At the DD-PBE0 on HSE06 geometries level, a Fe atom occupying a Ga lattice site next to a Ca atom occupying a Ga lattice site in gallium nitride (GaN) (charge -1, spin 5/2, about Cs symmetry, nucleus: Ga with 4 N at 1.89 to 1.97 Å, 3.29 Å from the atom with the most spin, mean of 2 alike) shows an e²qQ/h for ⁶⁹Ga of -11.3 MHz and a site spin magnetisation (Voronoi-cell integration) of 0.008 electrons.
At the rev-vdW-DF2 level, CHOH adsorbed on Mo(321) precovered with 6.3 Br per nm² (1.11 nm² cell) (remark: this method missed its lab check on clean surfaces) shows a formation energy relative to CH$_{4}$(g), H$_{2}$O(g) and H$_{2}$(g) of 1.23 eV and a ΔΔE_ads vs. clean surface (positive = weaker binding) of 0.31 eV.
According to PBEsol ΔSCF on r2SCAN+rVV10 geometries, an N atom (in C4H12HfN2; bonded to 2 C and Hf) of the adsorbed product of the step Hf(NMe2)3* → Hf(NMe2)2* + NMe2* (earlier: Hf(NMe2)4 dissociates at its bond to NMe2) on bare amorphous InGaZnO4 (coverage 0.86 per nm²) (remark: its lab check passed, but had no case like this; one small patch, and a learned potential made the glass; the product may have lower forms) has a N 1s binding energy (referenced to the vacuum level of the adsorbate-free surface, calibrated to one measured line) of 403.24 eV.
At the r2SCAN level, a Zn atom (bonded to 4 O; 3.47 Å from the defect) at an O vacancy with one H 2.4 Å away (charge -1; as H on metal; the missing O was bonded to 2 In and 2 Zn; the metals nearest to the vacant site are In at 1.8 Å, Zn at 2.2 Å, In at 2.4 Å, Zn at 2.4 Å and Zn at 3.5 Å) in non-crystalline In-Zn oxide of metal composition In:Zn = 1:2 (remark: such values missed their lab check; a learned potential made the glass; it may ionize in a larger cell; metals trap two of the electrons, and in HSE06 such forms are almost never as stable as charge +1) shows a ⁶⁷Zn C_Q of -22.2 MHz and an asymmetry parameter η of the electric field gradient tensor of 0.70.
At the RPBE//rev-vdW-DF2 level, the reaction AlH(Me-amd)* → AlH* + Me-amd* on Al-terminated Ni2Al3(10-11) (Me-amd: N,N'-dimethylacetamidinate) shows an energy barrier for the surface reaction from the adsorbed initial state of 0.51 eV.
According to rev-vdW-DF2, additional F atom adsorbed on the Al-terminated (100) surface of RuAl carrying 14.9 preadsorbed F per nm² (simulation cell of 1.07 nm² in the surface plane) (remark: the surface itself rearranges; the layer rearranges into a higher form than its reference, and a lower one may exist) has a shortest F–Al bond length between adsorbate and surface of 1.86 Å.
At the HISS level, an O vacancy with added H near the interface of monoclinic HfO2(001) on amorphous SiO2 (5.9 Å into the monoclinic HfO2 from interface 1) (remark: one site in one model; a metastable level in HSE06; includes a wider rearrangement of the stack; its depth differs with its charge; the same calculation in HSE06 missed its lab check) shows an ε(0/-1) − E$_{VBM}$ (monoclinic HfO$_{2}$) of 5.78 eV.
At the r2SCAN ΔSCF on r2SCAN+rVV10 geometries level, a surface Co atom (bonded to H and 9 Co, and to P of the adsorbate; 0.1 Å above the adsorbate-free surface's top heavy atom) beside intact adsorbed PH3 on adsorbate-free Co (0001) facet (surface coverage 1.19 nm⁻²) (remark: its lab check passed, but had no case like this; its calibration, in a metal, may not carry over; at best metastable, as a reacted form is lower; about the mean of a spin-split line) shows an E$_{B}$(Co 2p3/2) (E$_{F}$ = 0, calibrated to one experimental line) of 778.43 eV.
At the LAK on r2SCAN geometries level, an In atom (bonded to 5 O; 3.22 Å from the defect) at an O vacancy holding one H (charge -1; as H on metal; the missing O was bonded to 1 In, 2 Ga and 1 Zn; nearest metals Ga at 1.6 Å, Ga at 1.6 Å, Zn at 2.1 Å, In at 2.1 Å and In at 3.7 Å) in a-In–Ga–Zn–O with cation ratio In:Ga:Zn = 2:1:1 (remark: such values missed their lab check, which had only other elements; a learned potential made the glass; it may ionize in a larger cell; metals trap two of the electrons, and in HSE06 such forms are almost never as stable as charge +1) shows a quadrupole coupling constant C_Q of ¹¹⁵In of -157 MHz.
According to r2SCAN, an O atom (bonded to 1 In and 2 Ga; 3.03 Å from the defect) at interstitial H (charge -1; as H on metal; nearest metals Ga at 1.6 Å, Ga at 2.7 Å, Zn at 2.7 Å, Zn at 3.0 Å and Zn at 3.3 Å) in a-In–Ga–Zn–O with cation ratio In:Ga:Zn = 1:2:1 (remark: such values missed their lab check; a learned potential made the glass; usually not the lowest form at this charge) has an oxygen-17 quadrupolar coupling C_Q of 5.68 MHz and an asymmetry parameter η of the electric field gradient tensor of 0.60.
According to r2SCAN, interfacial diffusion of Ga at the Rh(111)/α-Al$_{2}$O$_{3}$(0001) coincidence interface with Al termination (3:1 heterointerface supercell, azimuthal angle 30°, misfit strain of -2.2% and -2.2% accommodated in Al$_{2}$O$_{3}$) (remark: this method missed its lab check; an idealized interface; the cell's two interfaces act on each other across the thin layer) has a solute segregation energy from the preferred site in bulk rhodium (negative for binding) of -0.34 eV.
At the TASK level, As_In near the HfO$_{2}$/In-terminated InAs(001) interface (3.5 Å into the InAs from interface 2, the lower cation-terminated (001) face of InAs against HfO2, at a site bonded to 4 As) (remark: one site in one model; a metastable level in HSE06; the same calculation in HSE06 missed its lab check) shows an E(+2/+1) − E$_{V}$, with E$_{V}$ of InAs of 0.23 eV and an E(+1/0) − E$_{V}$, with E$_{V}$ of InAs of 0.48 eV.
At the harmonic transition-state theory on optB88-vdW//rev-vdW-DF2 level, the reaction Ti(N(CH3)2)2Cl2* → Ti(N(CH3)2)Cl2* + N(CH3)2* on Al-terminated Al3Ti(110) precovered with 7.1 CH3 per nm² (simulation cell of 1.4 nm² in the surface plane) (remark: the same calculation in rev-vdW-DF2 missed its lab check on clean surfaces' barriers; the layer has a lower arrangement that the search missed; the layer rearranges into a higher form than its reference, and a lower one may exist; the search may have missed a lower arrangement of the layer; the layer is metastable; only an estimate, as no saddle converged; may be too fast, as any rise to the separated fragments isn't counted) shows a base-10 logarithm of the reaction probability per incident gas molecule at 300 °C, if not blocked by the layer of -30.9.
According to HSE06 on r2SCAN geometries, an In atom (bonded to 5 O at 2.09 to 2.22 Å) (the higher in coupling of 2 such) in non-crystalline In-Ga oxide of metal composition In:Ga = 3:1 (no defects, quench #6) (remark: such values missed their lab check, which had only other elements; a learned potential made the glass) has a quadrupole coupling constant C_Q of ¹¹⁵In of 208 MHz.
According to r2SCAN on r2SCAN+rVV10 geometries, a surface Zr atom (bonded to 6 O, and to N of the adsorbate; 1.0 Å below the adsorbate-free surface's top heavy atom) beside the adsorbed product of the step O-H* + Zr(NMe2)4 → O-Zr(NMe2)3* + HNMe2 on hydroxylated m-ZrO$_{2}$(001) at a bridging OH coverage of 7.5 nm⁻² (surface coverage 0.93 nm⁻²) (remark: the product may have lower forms) has a ground-state Bader charge of Zr of 2.64 e and an atoms-in-molecules (AIM) charge on Zr with the core vacancy present and its charge counted of 2.66 e.
At the ωB97M-V/SMD//B3LYP-D4 level, the wet-etch step in which H$_{2}$O$_{2}$ cleaves the Sc-N bond of Sc(OH)$_{2}$(H$_{2}$O)-NHSc(OH)$_{2}$(H$_{2}$O), a cluster representing ScN, in water without breaking its own O-O bond (3 additional explicit water molecules, 1 M etchant, pathway in which the metal first binds the incoming group) (remark: this method missed its lab check; includes the metal's uptake of water; the metal may hold too few waters; forms with a further bridge, which can be much lower, were left out) shows a ΔG of the reactant complex vs. separated reactants (25 °C) of -70.4 kJ mol⁻¹, a ΔG at 25 °C from the separated reactants to the first transition state (Sc–O bond formation with hydrogen transfer) of -39.3 kJ mol⁻¹, a ΔG of the intermediate vs. separated reactants (bond intact, new ligand other than H2O on the metal, 25 °C) of -90.3 kJ mol⁻¹, a Gibbs free energy of TS2 (Sc–N bond cleavage with H transfer) relative to the separated reactants at 25 °C of -34.1 kJ mol⁻¹ and a free energy of the product complex with respect to the isolated reactants at 25 °C of -144.6 kJ mol⁻¹.